Q: What does r²SCAN+rVV10 give for hexagonal Mg(0001)/trigonal Li2CeN2(0001) (remark: this method failed a lab check: work of separation)?
A: The W_sep is 0.563 J m⁻².

Q: What does r²SCAN+rVV10 give for P-3m1 Sb2Te(0001) on Pnma PdGe(011)?
A: The W_sep is 0.771 J m⁻², the shortest film–substrate distance is 2.72 angstrom and the contact potential difference is -0.562 eV.

Q: What does r2SCAN give for an Ag3Hf/amorphous ZrO2 gate stack (remark: a learned potential made the glass)?
A: The work function of the metal surface exposed by separating the interface is 3.87 eV and the W_sep (unrelaxed) is 1.67 J m⁻².

Task: estimate the r2SCAN result for a CdTi/amorphous Al2O3 gate stack (remark: a learned potential made the glass).
Answer: work function of the metal surface exposed by separating the interface 3.73 eV and W_sep (unrelaxed) 1.31 J m⁻²

Q: What does r²SCAN+rVV10 give for orthorhombic BaMgF4(010)/tetragonal CuGaS2(101)?
A: The W_sep is 0.379 J m⁻², the shortest film–substrate distance is 1.99 angstrom and the interface dipole is -0.727 eV.

Task: estimate the r²SCAN+rVV10 result for tetragonal AgAlTe2(101)/cubic GaN(110).
Answer: W_sep 0.792 J m⁻², shortest film–substrate distance 1.91 angstrom and interface dipole 0.261 eV

Task: estimate the r²SCAN+rVV10 result for rhombohedral CaCN2(01-12)/cubic CaSe(100).
Answer: W_sep 0.450 J m⁻², shortest film–substrate distance 2.48 angstrom and interface dipole -0.798 eV

Task: estimate the r²SCAN+rVV10 result for cubic TaIr3(111)/rhombohedral MoS2(0001).
Answer: shortest film–substrate distance 2.34 angstrom and interface dipole 0.624 eV